Relaxed structures from a DFT study of Hf on Si's site near the interface of orthorhombic Hf0.5Zr0.5O2(100) on amorphous SiO2

They can include metastable forms and reference structures, such as a clean host or a free molecule. Learned potentials proposed many of the starting structures, and made any amorphous part.

A periodic cell (Hf26O174Si36Zr25), relaxed in r2SCAN:
261
Lattice="11.3069 0 0 0.0483 11.343 0 0 0 25.8547" pbc="T T T"
O 9.617 8.124 0.046
O 2.801 5.971 0.061
O 11.201 10.238 0.075
O 6.711 1.027 0.173
O 4.837 7.645 0.201
O 7.181 8.789 0.242
O 9.284 1.865 0.317
O 4.85 4.108 0.4
O 2.447 10.951 0.393
O 0.339 6.744 0.461
Zr 2.403 1.822 0.941
Zr 9.073 4.122 0.933
Hf 1.053 4.917 0.981
Hf 3.521 9.326 1.121
Zr 4.577 5.844 1.255
Zr 11.268 8.573 1.254
Zr 6.81 10.651 1.287
Hf 10.445 0.58 1.442
Hf 5.88 2.761 1.359
Hf 8.19 7.37 1.4
O 8.773 10.723 1.744
O 4.225 1.581 1.782
O 10.856 3.743 1.905
O 6.503 6.224 1.892
O 1.843 8.477 1.937
O 7.652 3.308 2.426
O 1.983 3.391 2.431
O 5.278 10.072 2.413
O 0.906 1.074 2.465
O 3.14 5.565 2.617
O 8.836 5.605 2.586
O 9.866 7.894 2.587
O 4.136 7.89 2.673
O 11.003 10.215 2.715
O 6.458 1.003 2.751
O 5.25 4.003 3.011
O 0.682 6.128 3.004
O 7.445 8.688 2.95
O 2.988 10.716 3.033
O 9.763 1.603 3.116
Zr 4.58 0.507 3.636
Zr 0.224 2.838 3.635
Zr 2.391 7.318 3.644
Zr 7.012 5.107 3.65
Zr 9.233 9.682 3.74
Hf 7.923 1.808 4.02
Hf 3.399 4.071 4.012
Hf 10.267 6.284 4.033
Hf 5.621 8.573 3.969
Hf 1.233 10.874 3.998
O 3.46 1.985 4.452
O 10.294 4.227 4.539
O 5.792 6.521 4.492
O 1.225 8.793 4.521
O 8.065 11.097 4.53
O 0.482 1.269 5.048
O 5.044 10.326 5.038
O 7.267 3.547 5.067
O 2.74 5.799 5.123
O 9.546 8.082 5.074
O 1.647 3.55 5.235
O 8.433 5.82 5.231
O 6.148 1.288 5.337
O 3.917 8.075 5.276
O 10.686 10.374 5.287
O 4.656 4.239 5.717
O 0.156 6.515 5.738
O 6.947 8.804 5.672
O 2.46 11.08 5.722
O 9.138 2.004 5.767
Zr 2.288 1.801 6.298
Zr 9.082 4.076 6.311
Zr 4.557 6.336 6.296
Zr 0.054 8.626 6.289
Zr 6.834 10.886 6.296
Hf 10.345 0.629 6.623
Hf 8.103 7.42 6.602
Hf 3.634 9.675 6.623
Hf 5.838 2.876 6.669
Hf 1.341 5.129 6.667
O 6.412 6.224 7.119
O 1.912 8.553 7.137
O 4.121 1.731 7.189
O 10.931 3.968 7.175
O 8.661 10.826 7.178
O 0.81 1.126 7.614
O 7.604 3.43 7.737
O 3.125 5.653 7.706
O 9.872 7.952 7.658
O 5.389 10.23 7.672
O 11.021 10.216 7.84
O 1.977 3.39 7.947
O 8.764 5.687 7.856
O 4.267 7.977 7.875
O 6.515 1.157 7.987
O 7.496 8.561 8.333
O 9.749 1.751 8.436
O 5.22 3.955 8.427
O 0.738 6.263 8.356
O 3.05 10.815 8.384
Zr 6.928 5.223 8.928
Zr 2.493 7.436 8.891
Zr 9.199 9.742 8.9
Zr 4.734 0.642 8.977
Zr 0.16 2.892 8.968
Hf 10.196 6.43 9.192
Hf 1.203 10.839 9.152
Hf 5.688 8.711 9.302
Hf 7.916 1.937 9.364
Hf 3.407 4.049 9.359
O 5.684 6.615 9.693
O 1.2 8.781 9.653
O 10.289 4.365 9.828
O 3.514 1.977 9.988
O 8.263 11.285 9.973
O 0.614 1.222 10.13
O 9.598 8.166 10.248
O 2.719 5.835 10.274
O 5.139 10.467 10.277
O 7.288 3.714 10.433
O 8.4 5.992 10.42
O 10.7 10.394 10.372
O 6.173 1.467 10.643
O 1.592 3.559 10.643
O 3.883 8.212 10.553
O 7.02 8.961 10.948
O 11.307 6.563 11.025
O 4.65 4.305 11.061
O 2.256 10.851 11.131
O 9.155 2.22 11.16
Zr 2.179 1.565 11.529
Zr 9.034 4.298 11.516
Zr 4.454 6.413 11.464
Zr 0.142 8.684 11.454
Hf 10.007 0.434 11.679
Zr 6.751 10.975 11.693
Hf 1.233 5.291 11.867
Hf 8.243 7.58 11.853
Hf 5.904 3.062 12.128
O 6.389 6.402 12.169
O 1.839 8.244 12.296
Hf 3.37 9.523 12.301
O 10.87 4.02 12.514
O 0.276 1.504 12.627
O 8.481 11.117 12.601
O 3.009 5.827 12.858
O 9.903 8.209 12.898
O 11.003 10.355 12.95
O 3.491 1.02 12.972
O 8.782 5.834 13.021
O 5.177 10.404 13.1
O 6.102 1.286 13.158
O 4.619 7.774 13.19
O 1.899 3.3 13.288
O 7.448 3.836 13.251
Si 0.283 2.901 13.414
O 7.295 8.321 13.542
O 4.545 3.457 13.598
Si 6.109 7.273 13.581
Si 4.806 0.518 13.795
O 0.796 5.882 13.793
Si 10.362 9.309 14.023
Si 7.806 5.182 14.168
O 2.721 9.891 14.166
Si 2.275 6.149 14.344
Si 3.171 3.538 14.4
O 6.483 6.058 14.633
O 0.327 8.749 14.834
O 11.01 2.718 14.859
O 9.23 9.631 15.13
O 2.884 4.909 15.2
O 2.551 7.47 15.208
Si 1.901 8.96 15.182
O 4.772 0.671 15.421
O 2.89 2.373 15.491
O 8.672 4.998 15.518
O 0.382 0.31 15.933
Si 11.088 1.784 16.172
Si 4.129 1.839 16.377
O 9.545 7.366 16.453
O 9.55 1.599 16.623
O 5.118 3.136 16.554
Si 9.271 8.963 16.619
Si 9.42 5.78 16.737
O 1.83 9.593 16.696
O 10.829 5.031 17.016
Si 0.586 10.536 17.125
O 0.612 2.652 17.251
O 7.551 3.078 17.42
O 7.866 9.176 17.433
O 10.503 9.709 17.38
Si 6.07 3.57 17.792
O 3.673 1.396 17.876
Si 8.785 2.19 17.912
Si 11.181 3.837 18.067
O 8.671 5.574 18.144
O 6.126 5.15 18.19
O 0.816 0.066 18.468
O 8.21 0.94 18.738
O 9.855 3.124 18.718
Si 7.21 8.936 18.911
Si 7.369 5.815 19.039
O 5.55 2.729 19.069
O 0.862 4.385 19.192
O 5.613 9.147 19.158
O 7.373 7.391 19.318
Si 4.233 1.835 19.35
O 1.582 6.961 19.467
O 0.619 9.347 19.885
O 7.957 9.938 19.939
Si 0.4 10.939 19.946
Si 8.558 0.066 20.044
O 4.684 0.524 20.153
Si 1.397 5.515 20.18
O 3.229 8.973 20.178
O 10.18 11.274 20.223
Si 1.765 8.326 20.324
O 3.25 2.627 20.392
O 7.46 5.091 20.477
Si 4.801 8.893 20.55
O 2.828 5.14 20.796
O 1.174 0.307 21.119
O 8.026 0.898 21.297
O 5.139 4.147 21.273
O 5.119 7.484 21.302
Si 3.58 3.868 21.417
O 0.38 5.66 21.432
Si 4.749 0.184 21.74
Si 6.59 4.601 21.747
O 5.214 9.974 21.693
O 1.443 8.02 21.885
O 7.352 3.308 22.344
O 3.348 0.356 22.473
O 5.776 1.154 22.524
Si 7.295 1.699 22.458
Si 0.509 6.86 22.515
Si 1.763 0.569 22.586
O 6.346 5.78 22.84
Si 5.312 7.042 22.858
O 3.253 3.729 23.005
O 10.333 7.164 23.038
O 1.409 2.051 23.137
O 3.878 6.752 23.554
O 6.044 8.206 23.738
O 1.246 10.859 23.693
O 8.107 1.358 23.818
O 1.3 6.453 23.89
Si 2.474 2.835 24.123
Si 2.678 7.009 24.657
Hf 10.192 6.493 24.909
O 3.323 1.755 24.956
O 2.546 8.515 25.217
Si 5.793 8.668 25.249
Si 7.912 1.864 25.315
Si 1.133 11.068 25.279
O 1.829 3.559 25.477
O 10.666 4.613 25.495
O 7.401 3.366 25.637
O 5.154 10.102 25.647
O 0.568 1.2 25.773
O 8.474 5.866 25.832

A periodic cell (Hf26O174Si36Zr25, charge +1, net moment 1 μB), relaxed in r2SCAN:
261
Lattice="11.3069 0 0 0.0483 11.343 0 0 0 25.8547" pbc="T T T"
O 8.561 5.781 0.007
O 2.829 6.006 0.05
O 11.254 10.153 0.076
O 6.705 1.006 0.157
O 4.829 7.661 0.19
O 7.199 8.764 0.229
O 9.264 1.833 0.36
O 4.814 4.123 0.42
O 2.488 10.956 0.376
O 0.23 6.476 0.502
Zr 2.366 1.81 0.925
Zr 9.081 4.049 1.041
Zr 11.322 8.461 1.217
Hf 3.538 9.336 1.153
Hf 5.858 2.754 1.348
Hf 1.407 5.025 1.29
Zr 4.636 5.875 1.254
Zr 6.819 10.649 1.271
Hf 10.455 0.515 1.411
Hf 8.23 7.346 1.378
O 8.78 10.682 1.735
O 4.2 1.561 1.765
O 10.965 3.84 1.756
O 6.551 6.2 1.851
O 1.879 8.374 1.924
O 0.892 1.042 2.448
O 7.634 3.292 2.444
O 5.302 10.036 2.412
O 2.019 3.316 2.512
O 3.083 5.52 2.536
O 8.838 5.587 2.621
O 9.907 7.851 2.555
O 6.446 0.992 2.741
O 4.176 7.833 2.686
O 11.028 10.152 2.684
O 7.484 8.623 2.947
O 5.246 4.032 3.001
O 2.991 10.655 3.002
O 9.772 1.64 3.059
O 0.73 6.133 3.069
Zr 4.581 0.478 3.626
Zr 0.206 2.812 3.616
Zr 7.027 5.094 3.674
Zr 2.437 7.343 3.717
Zr 9.255 9.65 3.722
Hf 7.925 1.784 4.025
Hf 3.435 4.032 4.042
Hf 5.661 8.556 3.978
Hf 1.228 10.861 3.991
Hf 10.272 6.273 4.052
O 3.509 1.971 4.468
O 10.309 4.207 4.505
O 5.81 6.505 4.486
O 1.251 8.788 4.518
O 8.091 11.073 4.504
O 0.491 1.267 5.024
O 5.059 10.311 5.029
O 7.278 3.531 5.065
O 2.783 5.774 5.096
O 9.565 8.062 5.062
O 1.665 3.53 5.243
O 8.461 5.798 5.248
O 6.181 1.266 5.337
O 3.935 8.062 5.278
O 10.712 10.361 5.27
O 9.157 1.987 5.743
O 4.679 4.22 5.724
O 0.181 6.505 5.74
O 6.968 8.787 5.665
O 2.479 11.072 5.693
Zr 2.298 1.785 6.307
Zr 9.09 4.053 6.327
Zr 4.575 6.322 6.319
Zr 0.063 8.616 6.304
Zr 6.849 10.866 6.301
Hf 10.353 0.613 6.627
Hf 8.116 7.403 6.618
Hf 3.643 9.672 6.631
Hf 5.851 2.85 6.685
Hf 1.352 5.108 6.672
O 6.428 6.209 7.116
O 1.923 8.544 7.129
O 4.131 1.715 7.191
O 10.941 3.957 7.163
O 8.677 10.81 7.166
O 0.819 1.107 7.603
O 7.618 3.412 7.733
O 3.133 5.641 7.694
O 9.886 7.935 7.654
O 5.402 10.218 7.668
O 11.027 10.203 7.838
O 8.772 5.671 7.864
O 4.275 7.964 7.869
O 6.525 1.142 7.99
O 1.983 3.376 7.952
O 7.504 8.549 8.325
O 9.756 1.741 8.419
O 5.23 3.939 8.427
O 0.748 6.243 8.356
O 3.056 10.804 8.373
Zr 6.937 5.205 8.944
Zr 2.5 7.422 8.899
Zr 9.205 9.728 8.911
Zr 4.746 0.629 8.989
Zr 0.167 2.879 8.977
Hf 10.208 6.41 9.203
Hf 1.212 10.821 9.161
Hf 5.696 8.696 9.308
Hf 7.928 1.919 9.377
Hf 3.417 4.026 9.373
O 1.201 8.762 9.648
O 5.692 6.601 9.686
O 10.294 4.347 9.827
O 3.521 1.96 9.993
O 8.272 11.27 9.967
O 0.616 1.209 10.125
O 9.603 8.15 10.244
O 2.724 5.818 10.271
O 5.141 10.451 10.278
O 7.295 3.697 10.434
O 8.408 5.975 10.427
O 10.707 10.379 10.374
O 3.888 8.196 10.542
O 6.181 1.448 10.649
O 1.6 3.542 10.646
O 7.03 8.95 10.939
O 11.31 6.546 11.03
O 4.659 4.293 11.061
O 2.256 10.836 11.125
O 9.165 2.205 11.158
Zr 2.179 1.549 11.539
Zr 9.034 4.285 11.529
Zr 4.452 6.401 11.468
Zr 0.144 8.667 11.463
Hf 10.016 0.417 11.687
Zr 6.749 10.957 11.707
Hf 1.237 5.276 11.879
Hf 8.246 7.567 11.86
Hf 5.901 3.045 12.145
O 6.386 6.403 12.164
O 1.845 8.224 12.288
Hf 3.369 9.511 12.316
O 10.872 4.007 12.513
O 0.279 1.491 12.629
O 8.482 11.108 12.599
O 3.014 5.816 12.863
O 9.901 8.2 12.899
O 3.489 0.995 12.973
O 8.776 5.822 13.03
O 11.005 10.34 12.952
O 5.179 10.389 13.11
O 6.098 1.27 13.169
O 4.613 7.773 13.182
O 1.893 3.289 13.294
O 7.442 3.829 13.255
Si 0.278 2.888 13.423
O 7.29 8.321 13.536
O 4.532 3.437 13.595
Si 6.103 7.273 13.578
Si 4.802 0.502 13.809
O 0.8 5.871 13.795
Si 10.356 9.299 14.031
Si 7.793 5.177 14.179
O 2.708 9.879 14.166
Si 3.163 3.522 14.411
Si 2.278 6.139 14.352
O 6.465 6.055 14.625
O 0.321 8.728 14.834
O 10.982 2.709 14.857
O 9.225 9.637 15.132
O 2.885 4.897 15.206
O 2.55 7.463 15.212
Si 1.891 8.95 15.19
O 4.755 0.654 15.432
O 2.871 2.352 15.491
O 8.641 5.002 15.537
O 0.342 0.32 15.95
Si 11.046 1.794 16.188
Si 4.112 1.827 16.385
O 5.098 3.13 16.523
O 9.504 7.379 16.459
O 9.505 1.63 16.636
Si 9.249 8.978 16.628
O 1.814 9.6 16.693
Si 9.379 5.797 16.759
O 10.79 5.05 17.029
Si 0.57 10.541 17.133
O 0.574 2.667 17.259
O 7.848 9.213 17.441
O 10.491 9.71 17.39
O 7.503 3.112 17.454
Si 6.015 3.626 17.765
O 3.661 1.407 17.892
Si 8.741 2.222 17.929
Si 11.147 3.856 18.076
O 6.076 5.221 18.094
O 8.628 5.604 18.168
O 0.824 0.058 18.478
O 9.822 3.148 18.732
O 8.158 0.97 18.751
Si 7.187 8.982 18.919
Si 7.288 5.855 19.008
O 5.439 2.875 19.07
O 0.843 4.418 19.183
O 5.598 9.246 19.177
O 7.301 7.427 19.308
Si 4.18 1.908 19.365
O 1.55 7.013 19.445
O 0.554 9.371 19.941
Si 8.536 0.099 20.05
O 7.966 9.957 19.952
Si 0.377 10.97 19.957
Si 1.402 5.557 20.145
O 3.189 9.046 20.132
O 10.116 0.007 20.208
O 4.713 0.645 20.196
Si 1.743 8.371 20.311
O 3.141 2.659 20.39
O 7.291 5.098 20.433
Si 4.754 8.979 20.544
O 2.858 5.197 20.723
O 1.162 0.331 21.129
O 8.005 0.918 21.311
O 5.062 7.56 21.287
Si 3.472 3.891 21.43
O 5.054 4.031 21.432
O 0.412 5.68 21.427
O 5.111 10.045 21.719
Si 4.729 0.278 21.776
Si 6.511 4.594 21.751
O 1.485 8.033 21.885
O 7.353 3.346 22.338
O 3.327 0.535 22.491
Si 7.301 1.737 22.473
Si 0.507 6.9 22.482
Si 1.73 0.62 22.596
O 5.793 1.171 22.599
O 6.271 5.811 22.809
Si 5.262 7.088 22.826
O 2.995 3.842 22.99
O 10.325 7.208 22.99
O 1.266 2.057 23.191
O 3.822 6.814 23.534
O 6.019 8.226 23.723
O 1.29 10.838 23.677
O 8.138 1.41 23.825
O 1.221 6.494 23.92
Si 2.283 2.937 24.145
Si 2.64 7.039 24.646
Hf 10.233 6.443 24.823
O 3.225 1.905 24.959
O 10.037 4.363 24.97
O 2.461 8.523 25.25
Si 5.803 8.672 25.24
Si 7.91 1.874 25.324
Si 1.164 11.006 25.263
O 1.629 3.65 25.515
O 7.358 3.347 25.704
O 5.163 10.099 25.661
O 0.554 1.13 25.76
O 9.664 8.055 25.837

A periodic cell (Hf26O174Si36Zr25, charge +1, net moment 1 μB), relaxed in r2SCAN:
261
Lattice="11.3069 0 0 0.0483 11.343 0 0 0 25.8547" pbc="T T T"
O 7.786 5.836 0.145
O 2.862 6.025 0.059
O 6.668 0.993 0.203
O 4.988 7.634 0.247
O 9.23 1.887 0.33
O 0.378 6.576 0.257
O 7.331 8.857 0.26
O 2.399 10.886 0.308
O 4.868 4.185 0.393
Zr 2.323 1.768 0.929
Zr 8.971 4.148 0.87
Hf 3.511 9.288 1.04
Zr 11.227 8.399 1.088
Hf 1.342 5.004 1.216
Hf 5.822 2.758 1.325
Zr 4.626 5.87 1.322
Zr 6.784 10.652 1.345
Hf 10.4 0.554 1.402
Hf 8.104 7.348 1.494
O 10.876 3.936 1.674
O 8.758 10.752 1.747
O 4.151 1.608 1.775
O 1.791 8.388 1.781
O 6.391 6.449 2.192
O 0.828 1.085 2.418
O 7.553 3.333 2.402
O 5.199 10.03 2.379
O 1.936 3.333 2.485
O 2.993 5.522 2.51
O 9.841 7.916 2.524
O 8.774 5.615 2.59
O 11.002 10.194 2.634
O 4.051 7.858 2.666
O 6.384 0.995 2.764
O 9.721 1.688 3.033
O 5.177 4.111 2.97
O 0.633 6.192 2.969
O 7.425 8.797 2.953
O 2.912 10.726 2.963
Zr 4.498 0.478 3.621
Zr 0.13 2.856 3.577
Zr 6.973 5.107 3.705
Zr 2.333 7.357 3.663
Zr 9.249 9.707 3.702
Hf 7.872 1.811 4.015
Hf 3.369 4.061 4.031
Hf 10.217 6.308 4.025
Hf 5.59 8.532 3.953
Hf 1.172 10.897 3.956
O 3.462 2.006 4.453
O 10.26 4.253 4.483
O 1.194 8.818 4.471
O 8.086 11.127 4.514
O 5.751 6.519 4.592
O 0.443 1.307 4.99
O 9.516 8.091 5.036
O 5.022 10.312 4.996
O 7.222 3.539 5.072
O 2.723 5.811 5.069
O 1.61 3.564 5.226
O 8.407 5.823 5.235
O 6.137 1.281 5.346
O 3.87 8.09 5.266
O 10.681 10.391 5.258
O 9.128 2.031 5.723
O 4.616 4.236 5.715
O 0.146 6.534 5.694
O 6.915 8.807 5.65
O 2.448 11.104 5.664
Zr 2.251 1.815 6.283
Zr 9.048 4.079 6.324
Zr 4.524 6.356 6.318
Zr 11.327 8.639 6.284
Zr 6.81 10.876 6.28
Hf 10.307 0.646 6.607
Hf 8.06 7.434 6.608
Hf 3.599 9.695 6.607
Hf 5.798 2.87 6.681
Hf 1.308 5.138 6.655
O 10.899 3.992 7.15
O 6.383 6.245 7.141
O 1.875 8.573 7.109
O 4.08 1.74 7.183
O 8.635 10.847 7.159
O 0.775 1.133 7.579
O 9.841 7.964 7.631
O 5.356 10.243 7.649
O 7.576 3.438 7.727
O 3.077 5.662 7.688
O 10.988 10.23 7.824
O 1.938 3.402 7.943
O 8.733 5.698 7.854
O 4.228 7.992 7.867
O 6.477 1.171 7.995
O 0.701 6.287 8.329
O 7.466 8.589 8.314
O 9.718 1.772 8.405
O 5.189 3.968 8.423
O 3.014 10.828 8.359
Zr 6.899 5.231 8.939
Zr 2.46 7.446 8.89
Zr 9.169 9.761 8.898
Zr 4.702 0.649 8.975
Zr 0.131 2.902 8.966
Hf 1.173 10.85 9.143
Hf 10.168 6.442 9.187
Hf 5.658 8.722 9.303
Hf 7.887 1.944 9.369
Hf 3.376 4.051 9.368
O 1.173 8.796 9.638
O 5.663 6.632 9.694
O 10.27 4.381 9.813
O 3.491 1.986 9.984
O 8.24 11.297 9.962
O 0.599 1.237 10.108
O 9.571 8.181 10.231
O 2.695 5.848 10.264
O 5.111 10.478 10.269
O 7.267 3.72 10.432
O 8.377 6.001 10.416
O 10.677 10.411 10.364
O 3.858 8.221 10.55
O 1.574 3.57 10.647
O 6.152 1.474 10.658
O 6.994 8.973 10.937
O 11.286 6.579 11.011
O 9.149 2.233 11.139
O 4.626 4.313 11.061
O 2.238 10.864 11.126
Zr 0.115 8.698 11.449
Zr 2.163 1.57 11.535
Zr 9.014 4.31 11.513
Zr 4.431 6.423 11.468
Hf 9.985 0.446 11.681
Zr 6.715 10.985 11.705
Hf 8.218 7.592 11.849
Hf 1.209 5.311 11.87
Hf 5.882 3.074 12.147
O 6.367 6.404 12.17
O 1.81 8.256 12.288
Hf 3.343 9.531 12.311
O 10.858 4.035 12.499
O 0.262 1.52 12.611
O 8.451 11.14 12.594
O 2.982 5.849 12.856
O 9.88 8.222 12.887
O 10.973 10.368 12.946
O 3.466 1.044 12.991
O 8.771 5.847 13.013
O 5.146 10.422 13.109
O 6.071 1.301 13.179
O 7.444 3.845 13.247
O 4.602 7.781 13.194
O 1.885 3.308 13.309
Si 0.268 2.917 13.405
O 7.271 8.335 13.529
O 4.533 3.487 13.613
Si 6.094 7.276 13.584
Si 4.776 0.533 13.822
O 0.771 5.9 13.792
Si 10.335 9.319 14.021
Si 7.811 5.188 14.171
O 2.692 9.907 14.166
Si 2.249 6.172 14.348
Si 3.159 3.559 14.421
O 6.493 6.07 14.638
O 10.966 2.729 14.836
O 0.302 8.765 14.832
O 9.197 9.624 15.127
O 2.866 4.939 15.204
O 2.522 7.495 15.211
Si 1.871 8.986 15.194
O 4.744 0.677 15.452
O 2.916 2.415 15.539
O 8.695 4.988 15.508
O 0.355 0.317 15.889
Si 11.089 1.8 16.15
Si 4.139 1.855 16.43
O 9.549 7.359 16.447
O 9.565 1.62 16.636
O 5.179 3.105 16.625
Si 9.252 8.952 16.614
Si 9.46 5.77 16.72
O 1.795 9.634 16.701
O 10.879 5.046 17.016
Si 0.535 10.57 17.113
O 0.652 2.674 17.193
O 7.843 9.142 17.434
O 10.47 9.716 17.378
O 7.597 3.025 17.547
O 3.683 1.455 17.949
Si 6.116 3.528 17.873
Si 8.873 2.168 17.979
Si 11.253 3.844 18.055
O 8.713 5.534 18.122
O 6.161 5.116 18.24
O 0.68 0.181 18.424
O 9.948 3.124 18.743
O 8.401 0.883 18.815
Si 7.235 8.886 18.927
Si 7.433 5.778 19.034
O 5.6 2.722 19.182
O 0.953 4.356 19.187
O 5.644 9.075 19.245
O 7.441 7.346 19.329
Si 4.267 1.838 19.434
O 1.557 6.93 19.514
O 0.948 9.452 19.731
O 8.004 9.87 19.949
Si 0.49 10.974 19.928
Si 8.718 11.303 20.101
O 4.635 0.464 20.18
Si 1.415 5.479 20.223
Si 1.784 8.274 20.39
O 10.268 11.062 20.373
O 7.571 5.031 20.468
O 3.338 8.686 20.453
O 3.403 2.67 20.551
Si 4.919 8.789 20.676
O 2.87 5.168 20.842
O 1.263 0.423 21.057
O 8.091 0.771 21.349
O 5.458 7.425 21.411
Si 3.653 3.956 21.535
O 5.208 4.381 21.523
O 0.387 5.584 21.47
Si 4.749 0.142 21.769
Si 6.768 4.558 21.77
O 5.263 9.94 21.777
O 1.152 8.073 21.863
O 7.449 3.214 22.312
O 3.365 0.327 22.536
O 5.792 1.147 22.493
Si 7.337 1.602 22.462
Si 1.784 0.607 22.568
Si 0.501 6.771 22.588
O 6.859 5.782 22.935
Si 5.633 6.964 22.944
O 1.425 2.08 23.149
O 3.257 3.798 23.103
O 10.326 6.988 23.154
O 4.223 6.623 23.64
O 1.198 10.867 23.612
O 1.612 6.394 23.7
O 6.374 8.108 23.843
O 8.087 1.261 23.852
Si 2.424 2.897 24.17
Hf 8.954 6.238 24.366
Si 2.863 6.957 24.555
O 9.767 4.627 24.913
O 3.282 1.813 24.999
O 2.761 8.479 25.08
Si 1.068 10.986 25.203
Si 7.863 1.821 25.323
Si 5.931 8.662 25.296
O 1.725 3.591 25.531
O 7.284 3.299 25.6
O 5.222 10.072 25.623
O 0.491 1.103 25.73
O 9.611 7.553 25.816
O 11.155 10.08 25.807
